{"compound": "Si–O bond cleavage in Si(OSiH3)F2-OSiH3 (a cluster model of SiO2) by HCl in aqueous solution", "system": "3 more waters included explicitly, 1 mol dm⁻³ etchant with its components already associated, proceeds associatively", "method": "DLPNO-CCSD(T)/CBS//B3LYP-D4 plus ωB97M-V/SMD solvation", "remark": "this method missed its lab check; the change with temperature is unreliable", "log10 of the Eyring rate per bond in s⁻¹ (80 °C, 1 mol/L of preassociated etchant)": -3.9}
{"compound": "(100) surface of Si0.5Ge0.5 in the 2×1 reconstruction with one H at each end of every dimer", "system": "etch step (*Ge)2(*GeH)SiH + H2O(g) → (*Ge)(*GeH)SiH(OH) + *GeH (H2O breaking the Si-Ge back bond), central Si with r(Si–H) = 1.49 Å and r(Si–Ge) = 2.38, 2.39, 2.45 Å before reaction, scissile bond 2.39 Å, A_cell = 1.22 nm²", "method": "r2SCAN+rVV10", "remark": "one random arrangement of the alloy", "Si-O distance at the transition state (a bond that the reaction forms) [Å]": 1.83, "Ge-H distance at the transition state (a bond that the reaction forms) [Å]": 2.02, "O-H distance at the transition state (a bond that the reaction breaks) [Å]": 1.07, "Si-Ge distance at the transition state (a bond that the reaction breaks) [Å]": 3.14}
{"compound": "amorphous indium gallium zinc oxide with an atomic ratio of In:Ga:Zn = 3:1:2", "system": "O atom (bonded to 2 In and 1 Ga; 2.81 Å from the defect) at an O vacancy (charge 0; the missing O was bonded to 4 In; nearest metals In at 1.7 Å, In at 2.1 Å, In at 2.2 Å, In at 2.4 Å and Ga at 3.4 Å)", "method": "LAK on r2SCAN geometries", "remark": "such values missed their lab check; a learned potential made the glass; includes a lasting rearrangement of the glass", "quadrupole coupling C_Q of ¹⁷O [MHz]": 3.88}
{"compound": "a free-standing (110) film of 16 cation layers cut from monoclinic (P21/c) HfO2", "system": "bare", "method": "r2SCAN+rVV10", "remark": "not checked against measurements", "mean bond length in cation layer 1 (counted from the surface, mean of both faces) [Å]": 2.063, "mean bond length in cation layer 2 (counted from the surface, mean of both faces) [Å]": 2.122, "mean bond length in cation layer 3 (counted from the surface, mean of both faces) [Å]": 2.117, "mean bond length in cation layer 4 (counted from the surface, mean of both faces) [Å]": 2.124, "mean bond length in cation layer 5 (counted from the surface, mean of both faces) [Å]": 2.124, "mean bond length in cation layer 6 (counted from the surface, mean of both faces) [Å]": 2.125}
{"compound": "SiI on CsCl-structured RuSi(110), mixed Ru/Si termination", "method": "RPBE//rev-vdW-DF2", "remark": "the same calculation in rev-vdW-DF2 missed its lab check", "formation energy (against SiH4(g), HI(g) and H2(g)) [eV]": -1.09}
{"compound": "otherwise H-covered Ge(110)", "system": "band of the bend of GeH bonded to three Ge (the higher in wavenumber of 2 such; one mode per cell) at the reacting site after the step GeH3* → GeH* + H2(g) (at two bonded surface atoms (Ge-GeH3 and Ge-H)), 1.4 nm² cell", "method": "GGA-PBEsol", "remark": "not checked against measurements; the product may have lower forms", "infrared intensity (per cell, field normal to the surface) [km/mol]": 0.1}
{"compound": "three-Hf-backed O dangling-bond trap near the amorphous HfO2/single-layer WS2 interface", "system": "1.5 Å into the a-HfO2 from interface 2", "method": "HSE06+D3(BJ)", "remark": "one site in one model; shallow levels aren't counted; the defect moves or rebonds away from this site", "stable charge with the Fermi level at the VBM of monolayer WS2 [e]": 1, "stable charge with the Fermi level at the CBM of monolayer WS2 [e]": -1}
{"compound": "the gas-phase reaction SiH3(NHtBu) → SiH3 + NHtBu", "method": "ωB97M(2)//PBE0-D3(BJ)", "remark": "not checked against measurements", "bond dissociation enthalpy at 298 K [kJ/mol]": 408.5}
{"compound": "wurtzite ZnO with Li on 16.7% of the cation sites and In on 16.7% of the cation sites", "system": "stress-free, one quasi-random Zn32Li8In8O48 cell", "method": "r²SCAN", "remark": "not checked against measurements", "lattice constant a [Å]": 3.294, "lattice constant c [Å]": 5.158}
{"compound": "gas-phase reaction ZrCp(OtBu)3 → ZrCp(OH)(OtBu)2 + Me2C=CH2", "method": "ωB97M-V//PBE0-D3(BJ)", "remark": "not checked against measurements", "reaction enthalpy at 298 K [kJ/mol]": 75.9, "Gibbs energy of reaction at 298 K and 1 bar [kJ/mol]": 20, "Gibbs energy of reaction at 500 K and 1 bar [kJ/mol]": -22, "Gibbs energy of reaction at 700 K and 1 bar [kJ/mol]": -63}
{"compound": "Si–H oxidation reaction of Si(OH)F2-H with the HO2⁻ ion in aqueous solution", "system": "3 extra explicit H2O, [etchant] = 1 M, multistep oxidation pathway", "method": "ωB97M-V/SMD//B3LYP-D4", "remark": "this method missed its lab check; the vibrations don't confirm a saddle", "Gibbs energy of the first transition state relative to the separated reactants (Si-O forms, 25 °C) [kJ/mol]": 24.7}
{"compound": "pristine am-InGaZnO4 surface", "system": "O atom (in C6H15O3Si; bonded to C and Si; one of 2 alike) of reacted Si(OEt)4 (split into C6H15O3Si (on O and Zn) and C2H5O (on Zn)), adsorption density 0.86 nm⁻²", "method": "PBEsol ΔSCF on r2SCAN+rVV10 geometries", "remark": "not checked against measurements; one small patch, and a learned potential made the glass; other products may be lower", "core-level O 1s binding-energy shift (relative to O bonded to C and Si in gaseous Si(OEt)4) [eV]": 0.66}
{"compound": "(1,5-cyclooctadiene)(ethylcyclopentadienyl)iridium adsorbed on α-cristobalite SiO2(101) with 4.9 single silanols per nm²", "system": "coverage 0.61 per nm², intact", "method": "r2SCAN+rVV10", "remark": "this method missed its lab check", "adsorption energy (negative if bound) [eV]": -1.03}
{"compound": "bare Pnma-NiSi(010) (shortest cell edge along b)", "system": "C atom (in C4F5; bonded to F and 2 C, and to Si of the surface) of reacted hexafluorobutadiene (split into C4F5 (on Ni and Si) and F (on Si)), adsorption density 0.89 nm⁻²", "method": "r2SCAN ΔSCF on r2SCAN+rVV10 geometries", "remark": "not checked against measurements; the thin slab distorts; the surface is metastable, as it has a lower form; other products may be lower", "core-level C 1s binding-energy shift (relative to C bonded to 2 C and F in gaseous C4F6, after adding the adsorbate-free surface's work function) [eV]": -3.72, "initial-state part of the C 1s shift (relative to C bonded to 2 C and F in gaseous C4F6, after adding the adsorbate-free surface's work function) [eV]": -0.70, "final-state (screening) part of the C 1s shift (relative to C bonded to 2 C and F in gaseous C4F6, after adding the adsorbate-free surface's work function) [eV]": -3.02}
{"compound": "Ga/Nb co-substituted Pca2₁ ZrO2 (Ga on 3.12% of cation sites, Nb on 3.12% of cation sites)", "system": "stress-free, Zr30GaNbO64 SQS supercell, one configuration", "method": "DFT-LDA", "remark": "not checked against measurements", "mean optical permittivity": 5.54}
{"compound": "amorphous indium gallium zinc oxide with an atomic ratio of In:Ga:Zn = 2:1:1", "system": "O atom (bonded to 4 In at 2.11 to 2.27 Å), pristine, quenched model 2", "method": "r²SCAN", "remark": "such values missed their lab check; a learned potential made the glass", "quadrupole coupling C_Q of ¹⁷O [MHz]": -2.46, "field-gradient asymmetry η": 0.12}
{"compound": "bare Ru(0001) surface", "system": "reaction RuO4 → RuO3* + O* at a full inhibitor layer of butyl(dimethylamino)dimethylsilane (bound by SiMe2(nBu)(NMe2) → SiC8H20N* + ½ H2; 1.9 per nm²), less one molecule per cell,, 1.57 nm² supercell", "method": "r2SCAN+rVV10", "remark": "an unconfirmed saddle", "reacting Ru-O distance at the transition state (shorter of two) [Å]": 2.04, "reacting Ru-O distance at the transition state (longer of two) [Å]": 2.32}
{"compound": "orthorhombic HfSi2", "space_group": "Cmcm, #63", "system": "(010)-oriented surface, C49 structure, axes c < a < b, 21.9 Å slab, with a stepped cut in a cell of 3.64 × 7.31 Å", "method": "r²SCAN", "work function (the lower of its 2 distinct values) [eV]": 4.52, "work function (the higher of its 2 distinct values) [eV]": 4.74}
{"compound": "polar orthorhombic (Pca21) HfO2 with Sc on 3.12% of the cation sites and Nb on 3.12% of the cation sites", "system": "stress-free, one quasi-random Hf30ScNbO64 cell", "method": "HSE", "remark": "not checked against measurements", "lattice constant a [Å]": 5.242, "lattice constant b [Å]": 5.028, "lattice constant c [Å]": 5.057}
{"compound": "cubic InP", "space_group": "F-43m, #216", "system": "Sb-for-P substitution, electrically neutral, 1x10^20 defects/cc", "method": "HSE06 (partly with r2SCAN force constants) + T-matrix and Boltzmann transport", "remark": "the same calculation in r2SCAN missed its lab check", "mean phonon-defect scattering rate from the force-constant change alone (0.5 THz) [ns⁻¹]": 0.0044, "mean phonon-defect scattering rate from the force-constant change alone (1 THz) [ns⁻¹]": 0.13, "mean phonon-defect scattering rate from the force-constant change alone (1.5 THz) [ns⁻¹]": 2.2, "mean phonon-defect scattering rate from the force-constant change alone (2 THz) [ns⁻¹]": 24, "mean phonon-defect scattering rate from the force-constant change alone (3 THz) [ns⁻¹]": 15}
{"compound": "gaseous Mn(MeCp)2", "method": "ωB97M(2)//PBE0-D3(BJ)", "remark": "a ground state's spin is unsure", "energy of the sextet relative to the doublet [kJ/mol]": 119.9}
{"compound": "tetragonal NbAl3", "space_group": "I4/mmm, #139", "system": "(103)-oriented surface, outer planes as cut: Al/Nb/Al/Al at depths of 0.0/0.6/1.2/1.7 Å, axes: 3.8 × 3.8 × 8.6 Å", "method": "optB88-vdW//rev-vdW-DF2", "remark": "not checked against measurements", "surface energy (at mid-range chemical potentials) [J/m²]": 2.56}
{"compound": "initially pristine α-Al2O3(0001) after substitution of 2 F for each of 2.9 O atoms per nm²", "system": "1.37 nm² surface cell", "method": "r2SCAN+rVV10", "shift of the vacuum level from the unmodified surface (against the potential deep in the slab) [eV]": 0.90}
{"compound": "wurtzite Al0.75Sc0.25N with Zn on 4.17% of the cation sites and Hf on 4.17% of the cation sites", "system": "stress-free, one quasi-random Al32Sc12Hf2Zn2N48 cell", "method": "r2SCAN+rVV10", "volume per cation site [Å³]": 22.90, "c/a ratio": 1.543, "mean internal parameter u": 0.3924}
{"compound": "amorphous indium gallium zinc oxide with an atomic ratio of In:Ga:Zn = 1:1:2", "system": "Ga atom (neighbours O at 1.83, 1.84, 1.87 and 1.95 Å; nearest metal Zn at 2.81 Å; 4.54 Å from the defect) at an O vacancy (charge +1; the missing O was bonded to 1 In, 1 Ga and 2 Zn; nearest metals Ga at 1.9 Å, Zn at 1.9 Å, In at 2.1 Å, Zn at 2.4 Å and In at 3.3 Å)", "method": "r²SCAN", "remark": "a learned potential made the glass; it may ionize in a larger cell; this form is never the stable one in HSE06", "net s spin on the atom (in its PAW sphere) [electrons]": 0.006, "net p spin on the atom (in its PAW sphere) [electrons]": 0.004, "net d spin on the atom (in its PAW sphere) [electrons]": 0.000}
{"compound": "wurtzite GaN", "system": "Rh interstitial defect, total magnetization (μB): 2 for q = +1, 1 for q = 0", "method": "HISS", "remark": "one vibration describes it poorly; from an extrapolated curve; such barriers missed their lab check, and real ones can be far lower", "classical capture barrier from the configuration-coordinate curves (hole capture at charge 0) [eV]": 2.13}
{"compound": "Co(CH2CHCH2)(CO)2* dissociation into Co(CO)2* and CH2CHCH2* on the Al/Co-terminated CoAl(110) surface", "method": "r2SCAN+rVV10//rev-vdW-DF2", "remark": "this method puts whole depositions too far uphill; the energy of spin polarization is rev-vdW-DF2's; the slab's lower magnetic state isn't used", "reaction energy (each species adsorbed separately) [eV]": -0.08}
{"compound": "amorphous Si44N62H26 (a model of SiN:H at 20 at.% H concentration)", "system": "reaction Si-H + NH3 → Si-NH2 + H2 of one molecule with one Si-H bond, a single 1.46 Å bond taken as typical, Si under attack has 1 Si–H and 3 Si–N bonds, leaving H is bonded to 1 Si", "method": "r2SCAN+rVV10", "remark": "the glass is a bond-switching model", "zero-point correction to the energy of the molecule beside the bond before it reacts (relative to the free gas and the empty glass) [eV]": 0.07, "zero-point correction to the transition-state energy (relative to the free gas and the empty glass) [eV]": -0.06, "zero-point correction to the reaction energy (from the free gas and the empty glass, with the by-product removed to the gas) [eV]": -0.18}
{"compound": "diamond cubic Si", "system": "Ag at a substitutional site, total magnetization (μB): 1 for q = 0, 2 for q = -1", "method": "HSE", "remark": "the spin is unsure; such energies were too low in their lab check", "vertical emission energy if radiative (electron capture at charge 0) [eV]": 0.36, "vertical photoionization energy (electron release from charge -1) [eV]": 0.56, "vertical emission energy if radiative (hole capture at charge -1) [eV]": 0.58, "vertical photoionization energy (hole release from charge 0) [eV]": 0.78}
{"compound": "amorphous Ta2O5 with 4.7 OH per nm²", "system": "reaction Ru(EtCp)(dmpd) → Ru(EtCp)* + dmpd* (Ru(EtCp)(dmpd) = (2,4-dimethylpentadienyl)(ethylcyclopentadienyl)ruthenium), 1.27 nm² cell", "method": "r2SCAN+rVV10", "remark": "one patch of a glass that a learned potential made; the slab has a lower form", "length of the new Ru-O bond in the product [Å]": 2.36, "length of the new C-Ta bond in the product [Å]": 2.32}
{"compound": "SiH2 adsorbed on Rh(211)", "method": "optB88-vdW//rev-vdW-DF2", "remark": "the same calculation in rev-vdW-DF2 missed its lab check; some starts fell apart, so it may be short-lived", "formation energy (against SiH4(g) and H2(g)) [eV]": -1.97}
{"compound": "Br-doped ZnO (P63mc, 2.78% of O sites substituted, 1.2×10²¹ cm⁻³)", "system": "periodically repeated neutral dopants, lattice constants fixed at the undoped r2SCAN values, no SOC", "method": "r²SCAN", "remark": "the same calculation in HSE06 missed its lab check", "calculated change in the band gap (undoped host with as many electrons in jellium) [eV]": -0.025, "rise of the absorption edge (undoped host with as many electrons in jellium) [eV]": 1.335, "optical effective mass (undoped host with as many electrons in jellium) [m_e]": 0.469, "unscreened plasma energy (undoped host with as many electrons in jellium) [eV]": 1.86}